DFT results

compound; symmetry; case; theory; remark; result
B2 CoAl; Pm-3m; As substituting for Al, 6.25% As; PBEsol+DMFT; -; "long-time d-shell moment in the paramagnet (maximum over sites) 0.216 Bohr magnetons; largest instantaneous d-shell magnetic moment 1.330 Bohr magnetons"
CrZnSF₅; P1; -; PBEsol+DMFT; -; "long-time d-shell moment in the paramagnet (maximum over sites) 2.933 Bohr magnetons; largest instantaneous d-shell magnetic moment 3.015 Bohr magnetons"
(010) Ba₃TcO₆ surface; C2/m; t_film = 6.0 Å; PBEsol+DMFT; -; "long-time d-shell moment in the paramagnet (maximum over sites) 0.831 Bohr magnetons; largest instantaneous d-shell magnetic moment 1.744 Bohr magnetons"
HfMn₈Al₃; P3m1; -; PBEsol+DMFT; -; "long-time d-shell moment in the paramagnet (maximum over sites) 1.345 Bohr magnetons; largest instantaneous d-shell magnetic moment 2.424 Bohr magnetons"
(101̄0) Y₂RhGa₃ surface; P6₃/mmc; t_film = 4.7 Å; PBEsol+DMFT; -; "long-time d-shell moment in the paramagnet (maximum over sites) 0.079 Bohr magnetons; largest instantaneous d-shell magnetic moment 1.212 Bohr magnetons; quasiparticle mass enhancement factor m*/m_b 1.026"
Fe2PtPdSiGe; P4mm; -; PBEsol+DMFT; -; "long-time d-shell moment in the paramagnet (maximum over sites) 1.689 Bohr magnetons; largest instantaneous d-shell magnetic moment 2.237 Bohr magnetons; quasiparticle mass enhancement factor m*/m_b 3.906"
CsCo2S2; I4/mmm; (101) surface, 10.7 Å film; PBEsol+DMFT; -; "long-time d-shell moment in the paramagnet (maximum over sites) 1.535 Bohr magnetons; largest instantaneous d-shell magnetic moment 1.839 Bohr magnetons; quasiparticle mass enhancement factor m*/m_b 3.449"
Ti₂ZrMoTe₈; -; neutral vacancy on the Ti sublattice (V_Ti) in a sheet, periodic cell with 24 atoms; PBEsol+DMFT; not the ground state; "long-time d-shell moment in the paramagnet (maximum over sites) 0.835 Bohr magnetons; largest instantaneous d-shell magnetic moment 2.021 Bohr magnetons"
V₂CdCl₆; C2/m; Cr dopant on a vanadium site (Cr_V), 1 in every 6 substituted; PBEsol+DMFT; not the ground state; "long-time d-shell moment in the paramagnet (maximum over sites) 3.938 Bohr magnetons; largest instantaneous d-shell magnetic moment 3.982 Bohr magnetons"
FeAl; Pm-3m; Ir substituting for Fe, 1 in 16; PBEsol+DMFT; -; "long-time d-shell moment in the paramagnet (maximum over sites) 0.746 Bohr magnetons; largest instantaneous d-shell magnetic moment 1.808 Bohr magnetons"
NaNiO₂; P2₁/c; -; PBEsol+DMFT; -; "long-time d-shell moment in the paramagnet (maximum over sites) 1.003 Bohr magnetons; largest instantaneous d-shell magnetic moment 1.370 Bohr magnetons; quasiparticle mass enhancement factor m*/m_b 3.928"
Mn₃Fe₄; R3; Al dopant on a Fe site (Al_Fe) (site 2 of 2), 1 in every 20 substituted; PBEsol+DMFT; doubtful: the result may owe much to the strain of another method's geometry; "long-time d-shell moment in the paramagnet (maximum over sites) 3.106 Bohr magnetons; largest instantaneous d-shell magnetic moment 3.399 Bohr magnetons"
(110) Pt₂Ni₃ surface; I4/mmm; t_film = 5.7 Å; PBEsol+DMFT; -; "long-time d-shell moment in the paramagnet (maximum over sites) 0.711 Bohr magnetons; largest instantaneous d-shell magnetic moment 1.060 Bohr magnetons; quasiparticle mass enhancement factor m*/m_b 2.483"
Y₂Fe₃Al; P6₃/mmc; -; PBEsol+DMFT; -; "long-time d-shell moment in the paramagnet (maximum over sites) 1.587 Bohr magnetons; largest instantaneous d-shell magnetic moment 2.289 Bohr magnetons; quasiparticle mass enhancement factor m*/m_b 3.804"
Ca2Fe2Ge2N; C2/m; -; PBEsol+DMFT; -; "long-time d-shell moment in the paramagnet (maximum over sites) 0.266 Bohr magnetons; largest instantaneous d-shell magnetic moment 1.820 Bohr magnetons"
CrCo₄Ga₃; P4/mmm; -; PBEsol+DMFT; -; "long-time d-shell moment in the paramagnet (maximum over sites) 1.845 Bohr magnetons; largest instantaneous d-shell magnetic moment 2.626 Bohr magnetons"